Calculated properties

PBE+D3(BJ) run on Mo₄Te₃S₅ (space group Cm, No. 8), Sc_Mo defect (next to 4 S and 2 Te), 12.5% Sc (remark: doubtful) finished: net spin moment of the cell = 0.189 μB, largest spin moment on one atom = 0.040 μB
PBEsol run on wurtzite aluminum monophosphide, V_Al× defect, 36-atom cell (remark: doubtful: the moment doesn't fit the electron count, so bands are partly filled on this k-mesh) finished: net spin moment of the cell = 1.5 μB, largest spin moment on one atom = 0.270 μB
r2SCAN run on delafossite CuRhO₂ (space group R3̄m, No. 166), Pd_Rh defect, 25% Pd (remark: doubtful) finished: net spin moment of the cell = 1 μB, largest spin moment on one atom = 0.662 μB
r2SCAN run on rhombohedral barium metatitanate, V_Ba× defect, under +1.2% of biaxial strain in the (0001) plane, 35-atom cell finished: net spin moment of the cell = 2 μB, largest spin moment on one atom = 0.132 μB
PBEsol run on CuAu-ordered InGaSb₂, V_In× defect, 32-atom cell (remark: doubtful) finished: net spin moment of the cell = 0.002 μB, largest spin moment on one atom = 0.000 μB
rev-vdW-DF2 run on Mo₄SSe₇ (space group P3m1, No. 156), V_Mo× defect (site 2 of 4), 36-atom cell (remark: doubtful: the moment doesn't fit the electron count, so bands are partly filled on this k-mesh) finished: net spin moment of the cell = 0.625 μB, largest spin moment on one atom = 0.123 μB
r2SCAN run on Ni₄TiSiO₈ (space group F4̄3m, No. 216), Bi_Ni defect, 1 in 8 finished: net spin moment of the cell = 13 μB, largest spin moment on one atom = 1.637 μB
AM05 run on antiferrodistortive strontium titanium trioxide, Ta_Ti defect, 1 in 8 (remark: doubtful) finished: net spin moment of the cell = 0.251 μB, largest spin moment on one atom = 0.026 μB
r2SCAN run on BaHfO₂S (space group P4mm, No. 99), Hfᵢ× defect, 30-atom cell (remark: doubtful) finished: net spin moment of the cell = 0.226 μB, largest spin moment on one atom = 0.180 μB
PBEsol run on KFeSe2 (space group C2/c), Ni substituting for Fe, 1 in 8 finished: net spin moment of the cell = 2 μB, largest spin moment on one atom = 2.615 μB
PBE run on In₂GaAlO₆ (space group P6̄m2, No. 187), Zn_Ga defect, 1 in 4 finished: net spin moment of the cell = 0.945 μB, largest spin moment on one atom = 0.150 μB
PBEsol run on sulvanite-type copper tantalum selenide, Cu_Ta× defect, 32-atom cell (remark: doubtful: the moment doesn't fit the electron count, so bands are partly filled on this k-mesh) finished: net spin moment of the cell = 1.322 μB, largest spin moment on one atom = 0.150 μB
LDA run on Ga2TeSe (space group P63mc), As substituting for Se, 1 in 8 (remark: doubtful) finished: net spin moment of the cell = 0.000 μB, largest spin moment on one atom = 0.000 μB
PBEsol run on strontium hydride bromide (space group P4/nmm, No. 129), Brᵢ× defect, 24-atom cell (remark: doubtful: a label or description may not fit the structure that was computed) finished: net spin moment of the cell = 0.999 μB, largest spin moment on one atom = 0.074 μB
PBE+D3 run on spinel magnesium gallium oxide, Mg_Ga× defect, 28-atom cell finished: net spin moment of the cell = 0.999 μB, largest spin moment on one atom = 0.069 μB
PBE run on Sc₃AlN₄ (space group R3̄m, No. 166), Hg_Al defect, 1 in 4 finished: net spin moment of the cell = 0.938 μB, largest spin moment on one atom = 0.135 μB